DFT results

Zn-doped tetragonal (P42/nmc) HfO$_2$ with Zn on 9.38% of cation sites and compensating vacancies on 4.69% of O sites (zero stress, one Hf$_{29}$Zn$_3$O$_{61}$ special quasirandom structure (SQS)) was studied in r²SCAN+rVV10 (remark: the tetragonal cell is distorted, and is tetragonal only on average), where its average Z*$_{Born}$(Zn) equals 2.33 e, its average Z*$_{Born}$(Hf) equals 5.15 e and its average Z*$_{Born}$(O) equals -2.56 e.
Within r²SCAN+rVV10, wurtzite ZnO doped with 25% Mg on the cation sites, with the dopants aligned in continuous columns along the c axis (fully relaxed Zn$_{36}$Mg$_{12}$O$_{48}$ supercell) is found to have an average Born effective charge of Zn perpendicular to the c axis of 2.03 e, a mean Born dynamical charge of Zn along [0001] or [001] (c axis) of 2.09 e, an average Born effective charge of Mg perpendicular to the c axis of 1.91 e, a mean Born dynamical charge of Mg along [0001] or [001] (c axis) of 1.94 e, an average Born effective charge of O perpendicular to the c axis of -2.00 e and a mean Born dynamical charge of O along [0001] or [001] (c axis) of -2.05 e.
Within r²SCAN+rVV10, wz-Zn$_{0.67}$Mg$_{0.33}$O alloyed with S at an anion fraction of 4.17% (zero stress, one Zn$_{32}$Mg$_{16}$O$_{46}$S$_2$ special quasirandom structure (SQS)) is found to have an average Born effective charge of Zn perpendicular to the c axis of 2.01 e, a mean Born dynamical charge of Zn along [0001] or [001] (c axis) of 2.05 e, an average Born effective charge of Mg perpendicular to the c axis of 1.91 e, a mean Born dynamical charge of Mg along [0001] or [001] (c axis) of 2.01 e, an average Born effective charge of O perpendicular to the c axis of -2.00 e and a mean Born dynamical charge of O along [0001] or [001] (c axis) of -2.06 e.
Within r²SCAN+rVV10, Zn-doped tetragonal (P42/nmc) Hf$_{0.5}$Zr$_{0.5}$O$_2$ with Zn on 3.12% of cation sites and compensating vacancies on 1.56% of O sites (epitaxial constraint: polar phase (001), biaxial strain -2%, orientation of lowest energy for this phase, 1 SQS, Zr$_{16}$Hf$_{15}$ZnO$_{63}$) is found to have an average Z*$_{Born}$(Zn) of 2.33 e, an average Z*$_{Born}$(Hf) of 5.27 e, an average Z*$_{Born}$(Zr) of 5.38 e and an average Z*$_{Born}$(O) of -2.66 e.
wurtzite ZnO with 16.7% Li and 16.7% Y on the cation sublattice (zero stress, one Zn$_{32}$Li$_8$Y$_8$O$_{48}$ special quasirandom structure (SQS)) was studied in r²SCAN+rVV10, where its average Born effective charge of Zn perpendicular to the c axis equals 2.03 e, its mean Born dynamical charge of Zn along [0001] or [001] (c axis) equals 2.07 e, its average Born effective charge of Li perpendicular to the c axis equals 1.01 e, its mean Born dynamical charge of Li along [0001] or [001] (c axis) equals 1.06 e, its average Born effective charge of Y perpendicular to the c axis equals 3.46 e and its mean Born dynamical charge of Y along [0001] or [001] (c axis) equals 3.71 e.
silicon-doped wurtzite ZnO (4.17% of the cation sites) with 4.17% compensating cation vacancies (zero stress, one Zn$_{44}$Si$_2$O$_{48}$ special quasirandom structure (SQS)) was studied in r²SCAN+rVV10, where its average Born effective charge of Zn perpendicular to the c axis equals 2.07 e, its mean Born dynamical charge of Zn along [0001] or [001] (c axis) equals 2.12 e, its average Born effective charge of Si perpendicular to the c axis equals 3.16 e, its mean Born dynamical charge of Si along [0001] or [001] (c axis) equals 3.25 e, its average Born effective charge of O perpendicular to the c axis equals -2.03 e and its mean Born dynamical charge of O along [0001] or [001] (c axis) equals -2.08 e.
Within r²SCAN+rVV10, wurtzite ZnO with Na on 16.7% of the cation sites and Ga on 16.7% of the cation sites (stress-free, one quasi-random Zn32Na8Ga8O48 cell) is found to have an average Born effective charge of Zn perpendicular to the c axis of 2.05 e, a mean Born dynamical charge of Zn along [0001] or [001] (c axis) of 2.09 e, an average Born effective charge of Na perpendicular to the c axis of 0.99 e, a mean Born dynamical charge of Na along [0001] or [001] (c axis) of 1.05 e, an average Born effective charge of Ga perpendicular to the c axis of 2.75 e and a mean Born dynamical charge of Ga along [0001] or [001] (c axis) of 2.80 e.
monoclinic (P21/c) Hf0.5Zr0.5O2 with Zn on 6.25% of the cation sites and compensating vacancies on 3.12% of the O sites (stress-free, one quasi-random Hf15Zr15Zn2O62 cell) was studied in r²SCAN+rVV10, where its average Z*$_{Born}$(Zn) equals 2.42 e, its average Z*$_{Born}$(Hf) equals 5.13 e, its average Z*$_{Born}$(Zr) equals 5.19 e and its average Z*$_{Born}$(O) equals -2.57 e.
wurtzite ZnO with Sr on 33.3% of the cation sites (stress-free, one quasi-random Zn32Sr16O48 cell) was studied in r²SCAN+rVV10, where its average Born effective charge of Zn perpendicular to the c axis equals 2.03 e, its mean Born dynamical charge of Zn along [0001] or [001] (c axis) equals 2.03 e, its average Born effective charge of Sr perpendicular to the c axis equals 2.37 e, its mean Born dynamical charge of Sr along [0001] or [001] (c axis) equals 2.44 e, its average Born effective charge of O perpendicular to the c axis equals -2.15 e and its mean Born dynamical charge of O along [0001] or [001] (c axis) equals -2.16 e.
Within r²SCAN+rVV10, wurtzite ZnO with S on 2.08% of the anion sites (stress-free, Zn48O47S cell) is found to have an average Born effective charge of Zn perpendicular to the c axis of 2.09 e, a mean Born dynamical charge of Zn along [0001] or [001] (c axis) of 2.14 e, an average Born effective charge of O perpendicular to the c axis of -2.10 e, a mean Born dynamical charge of O along [0001] or [001] (c axis) of -2.15 e, an average Born effective charge of S perpendicular to the c axis of -1.47 e and a mean Born dynamical charge of S along [0001] or [001] (c axis) of -1.62 e.
wurtzite ZnO with Mg on 16.7% of the cation sites ((0001) film at +3% biaxial strain, one quasi-random Zn40Mg8O48 cell) was studied in r²SCAN+rVV10, where its average Born effective charge of Zn perpendicular to the c axis equals 2.09 e, its mean Born dynamical charge of Zn along [0001] or [001] (c axis) equals 2.10 e, its average Born effective charge of Mg perpendicular to the c axis equals 1.90 e, its mean Born dynamical charge of Mg along [0001] or [001] (c axis) equals 2.03 e, its average Born effective charge of O perpendicular to the c axis equals -2.06 e and its mean Born dynamical charge of O along [0001] or [001] (c axis) equals -2.09 e.
Within r²SCAN+rVV10, wurtzite ZnO with Na on 4.17% of the cation sites and Al on 4.17% of the cation sites (stress-free, one quasi-random Zn44Na2Al2O48 cell) is found to have an average Born effective charge of Zn perpendicular to the c axis of 2.07 e, a mean Born dynamical charge of Zn along [0001] or [001] (c axis) of 2.12 e, an average Born effective charge of Na perpendicular to the c axis of 1.01 e, a mean Born dynamical charge of Na along [0001] or [001] (c axis) of 1.05 e, an average Born effective charge of Al perpendicular to the c axis of 2.65 e and a mean Born dynamical charge of Al along [0001] or [001] (c axis) of 2.68 e.
wurtzite ZnO with Li on 16.7% of the cation sites and Sc on 16.7% of the cation sites (stress-free, one quasi-random Zn32Li8Sc8O48 cell) was studied in r²SCAN+rVV10, where its average Born effective charge of Zn perpendicular to the c axis equals 2.04 e, its mean Born dynamical charge of Zn along [0001] or [001] (c axis) equals 2.09 e, its average Born effective charge of Li perpendicular to the c axis equals 1.02 e, its mean Born dynamical charge of Li along [0001] or [001] (c axis) equals 1.05 e, its average Born effective charge of Sc perpendicular to the c axis equals 3.27 e and its mean Born dynamical charge of Sc along [0001] or [001] (c axis) equals 3.58 e.
Within r²SCAN+rVV10, wurtzite ZnO containing 8.33 at.% calcium relative to total cations ((0001) film, biaxial strain ε = +2%, one quasi-random cation arrangement in a Zn$_{44}$Ca$_4$O$_{48}$ cell) is found to have an average Born effective charge of Zn perpendicular to the c axis of 2.10 e, a mean Born dynamical charge of Zn along [0001] or [001] (c axis) of 2.10 e, an average Born effective charge of Ca perpendicular to the c axis of 2.25 e, a mean Born dynamical charge of Ca along [0001] or [001] (c axis) of 2.40 e, an average Born effective charge of O perpendicular to the c axis of -2.11 e and a mean Born dynamical charge of O along [0001] or [001] (c axis) of -2.13 e.
Within r²SCAN+rVV10, monoclinic P21/c ZrO$_2$ with 9.38% cation-site Zn doping and 4.69% of O sites vacant for charge compensation (zero stress, one Zr$_{29}$Zn$_3$O$_{61}$ special quasirandom structure (SQS)) is found to have an average Z*$_{Born}$(Zn) of 2.47 e, an average Z*$_{Born}$(Zr) of 5.21 e and an average Z*$_{Born}$(O) of -2.60 e.
wurtzite ZnO with Mg on 41.7% of the cation sites (stress-free, one quasi-random Zn28Mg20O48 cell) was studied in r²SCAN+rVV10, where its average Born effective charge of Zn perpendicular to the c axis equals 2.00 e, its mean Born dynamical charge of Zn along [0001] or [001] (c axis) equals 2.04 e, its average Born effective charge of Mg perpendicular to the c axis equals 1.87 e, its mean Born dynamical charge of Mg along [0001] or [001] (c axis) equals 1.97 e, its average Born effective charge of O perpendicular to the c axis equals -1.95 e and its mean Born dynamical charge of O along [0001] or [001] (c axis) equals -2.01 e.
monoclinic (P21/c) ZrO2 with Zn on 3.12% of the cation sites and compensating vacancies on 1.56% of the O sites (clamped to the polar phase's (001) plane at -2% biaxial strain, in its own lowest orientation, one quasi-random Zr31ZnO63 cell) was studied in r²SCAN+rVV10, where its average Z*$_{Born}$(Zn) equals 2.47 e, its average Z*$_{Born}$(Zr) equals 5.29 e and its average Z*$_{Born}$(O) equals -2.64 e.
wurtzite Zn0.67Mg0.33O with In on 8.33% of the cation sites and compensating vacancies on 4.17% of the cation sites (stress-free, one quasi-random Zn26Mg16In4O48 cell) was studied in r²SCAN+rVV10, where its average Born effective charge of Zn perpendicular to the c axis equals 2.04 e, its mean Born dynamical charge of Zn along [0001] or [001] (c axis) equals 2.06 e, its average Born effective charge of Mg perpendicular to the c axis equals 1.87 e, its mean Born dynamical charge of Mg along [0001] or [001] (c axis) equals 2.03 e, its average Born effective charge of In perpendicular to the c axis equals 2.86 e and its mean Born dynamical charge of In along [0001] or [001] (c axis) equals 3.18 e.
wurtzite ZnO with Al on 8.33% of the cation sites and compensating vacancies on 4.17% of the cation sites (stress-free, one quasi-random Zn42Al4O48 cell) was studied in r²SCAN+rVV10, where its average Born effective charge of Zn perpendicular to the c axis equals 2.06 e, its mean Born dynamical charge of Zn along [0001] or [001] (c axis) equals 2.10 e, its average Born effective charge of Al perpendicular to the c axis equals 2.62 e, its mean Born dynamical charge of Al along [0001] or [001] (c axis) equals 2.76 e, its average Born effective charge of O perpendicular to the c axis equals -2.02 e and its mean Born dynamical charge of O along [0001] or [001] (c axis) equals -2.07 e.
Within r²SCAN+rVV10, wurtzite ZnO with 25% Na and 25% Ga on the cation sublattice (zero stress, one Zn$_{24}$Na$_{12}$Ga$_{12}$O$_{48}$ special quasirandom structure (SQS)) (remark: the gap is narrow, which makes responses unsure) is found to have an average Born effective charge of Zn perpendicular to the c axis of 2.02 e, a mean Born dynamical charge of Zn along [0001] or [001] (c axis) of 2.08 e, an average Born effective charge of Na perpendicular to the c axis of 1.00 e, a mean Born dynamical charge of Na along [0001] or [001] (c axis) of 1.04 e, an average Born effective charge of Ga perpendicular to the c axis of 2.71 e and a mean Born dynamical charge of Ga along [0001] or [001] (c axis) of 2.74 e.
Within r²SCAN+rVV10, polar orthorhombic Hf$_{0.5}$Zr$_{0.5}$O$_2$ (space group 29) with cation-site Zn at 3.12% and compensating O vacancies on 1.56% of the O sublattice (zero stress, one Zr$_{16}$Hf$_{15}$ZnO$_{63}$ special quasirandom structure (SQS)) is found to have an average Z*$_{Born}$(Zn) of 2.40 e, an average Z*$_{Born}$(Hf) of 5.22 e, an average Z*$_{Born}$(Zr) of 5.30 e and an average Z*$_{Born}$(O) of -2.63 e.
Within r²SCAN+rVV10, hafnium-doped wurtzite ZnO (2.08% of the cation sites) with 2.08% compensating cation vacancies (zero stress, one Zn$_{46}$HfO$_{48}$ special quasirandom structure (SQS)) is found to have an average Born effective charge of Zn perpendicular to the c axis of 2.08 e, a mean Born dynamical charge of Zn along [0001] or [001] (c axis) of 2.13 e, an average Born effective charge of Hf perpendicular to the c axis of 3.89 e, a mean Born dynamical charge of Hf along [0001] or [001] (c axis) of 4.76 e, an average Born effective charge of O perpendicular to the c axis of -2.08 e and a mean Born dynamical charge of O along [0001] or [001] (c axis) of -2.14 e.
wurtzite ZnO with 16.7% Li and 16.7% B on the cation sublattice (zero stress, one Zn$_{32}$Li$_8$B$_8$O$_{48}$ special quasirandom structure (SQS)) was studied in r²SCAN+rVV10, where its average Born effective charge of Zn perpendicular to the c axis equals 2.03 e, its mean Born dynamical charge of Zn along [0001] or [001] (c axis) equals 2.12 e, its average Born effective charge of Li perpendicular to the c axis equals 1.04 e, its mean Born dynamical charge of Li along [0001] or [001] (c axis) equals 1.05 e, its average Born effective charge of B perpendicular to the c axis equals 2.27 e and its mean Born dynamical charge of B along [0001] or [001] (c axis) equals 2.44 e.
ZrO$_2$ in the tetragonal P42/nmc phase with 3.12% zinc and 3.12% tungsten substitution on the cation sublattice (zero stress, one Zr$_{30}$ZnWO$_{64}$ special quasirandom structure (SQS)) was studied in r²SCAN+rVV10, where its average Z*$_{Born}$(Zn) equals 2.50 e, its average Z*$_{Born}$(Zr) equals 5.43 e, its average Z*$_{Born}$(W) equals 6.87 e and its average Z*$_{Born}$(O) equals -2.69 e.